Simulation summary

Within harmonic transition-state theory on RPBE//rev-vdW-DF2, the surface reaction CH3CH2I(ads) → CH3CHI(ads) + H(ads) on Mo(110) precovered with 2.3 ethylcyclopentadienyl groups per nm² (1.75 nm² of surface per periodic cell) (remark: any barrier to entering the layer is left out; may be too fast, as any rise to the separated fragments isn't counted; a reactant or product has no intact minimum; further bonds break past the saddle) is found to have a log10 of the reaction probability per collision from the gas (300 °C, if the layer doesn't block it) of -21.9. Within harmonic transition-state theory on optB88-vdW//rev-vdW-DF2, the reaction Ru(cymene)(chd)* → Ru(cyclo[CH2CHCHCHCHCH])(cymene)* + H* on Ru(10-15) precovered with 5.9 O per nm² (1.69 nm² cell, chd: 1,3-cyclohexadiene, cymene: p-cymene) (remark: the same calculation in rev-vdW-DF2 missed its lab check on clean surfaces' barriers; the barrier may be far too high, as the path may not begin at the reactant's lowest pose; the layer rearranges into a higher form than its reference, and a lower one may exist; the search may have missed a lower arrangement of the layer; may be too fast, as any rise to the separated fragments isn't counted) is found to have a log10 of the reaction probability per collision from the gas (300 °C, if the layer doesn't block it) of 0.0. the reaction N2O* → NO* + N* on Ir(111) precovered with 3.1 acac per nm² (1.61 nm² cell, acac: acetylacetonate) was studied in harmonic transition-state theory on rev-vdW-DF2 (remark: this method missed its lab check on clean surfaces' barriers; the layer has a lower arrangement that the search missed; the barrier may be far too high, as the path may not begin at the reactant's lowest pose; the search may have missed a lower arrangement of the layer), where its log10 of the reaction probability per collision from the gas (300 °C, if the layer doesn't block it) equals -4.4. the dissociation of Al(CH3)3* into Al(CH3)2* and CH3* on the Rh(211) surface precovered with CH3 at 7.5 nm⁻² (1.07 nm² of surface per periodic cell) was studied in harmonic transition-state theory on r2SCAN+rVV10//rev-vdW-DF2 (remark: the same calculation in rev-vdW-DF2 missed its lab check on clean surfaces' barriers; the layer rearranges into a higher form than its reference, and a lower one may exist; the slab's lower magnetic state isn't used; may be too fast, as any rise to the separated fragments isn't counted), where its log10 of the reaction probability per collision from the gas (300 °C, if the layer doesn't block it) equals -9.1. Within harmonic transition-state theory on r2SCAN+rVV10//rev-vdW-DF2, WOF4* → WOF3* + F* on Si-terminated tetragonal WSi2(112) with 14.5 F/nm² preadsorbed (1.24 nm² of surface per periodic cell) (remark: the same calculation in rev-vdW-DF2 missed its lab check on clean surfaces' barriers; the layer has a lower arrangement that the search missed; the surface itself rearranges; the layer rearranges into a higher form than its reference, and a lower one may exist; may include a further rebuilding of the surface; may be too fast, as any rise to the separated fragments isn't counted) is found to have a log10 of the reaction probability per collision from the gas (300 °C, if the layer doesn't block it) of -16.6. the reaction Ni(dmap)2* → Ni(dmap)* + dmap* on Ni/Si-terminated NiSi(111) precovered with 10.4 O per nm² (1.54 nm² cell, dmap: 1-dimethylamino-2-propoxide) was studied in harmonic transition-state theory on r2SCAN+rVV10//rev-vdW-DF2 (remark: the same calculation in rev-vdW-DF2 missed its lab check on clean surfaces' barriers; the layer has a lower arrangement that the search missed; the barrier may be far too high, as the path may not begin at the reactant's lowest pose; the surface itself rearranges; counts from the reactant's rearranged layer; the top may be too high, as its layer is in a higher form than the reactant's; may include a further rebuilding of the surface; a lower path may have been missed; any barrier to entering the layer is left out), where its log10 of the reaction probability per collision from the gas (300 °C, if the layer doesn't block it) equals 0.0. CO2* → CO* + O* on Si-terminated tetragonal MoSi2(112) with 7.3 O/nm² preadsorbed (1.24 nm² of surface per periodic cell) was studied in harmonic transition-state theory on RPBE//rev-vdW-DF2 (remark: the layer has a lower arrangement that the search missed; the surface itself rearranges; counts from the reactant's rearranged layer; the top may be too high, as its layer is in a higher form than the reactant's; may include a further rebuilding of the surface; any barrier to entering the layer is left out; only an estimate, as no saddle converged), where its log10 of the reaction probability per collision from the gas (300 °C, if the layer doesn't block it) equals -14.1.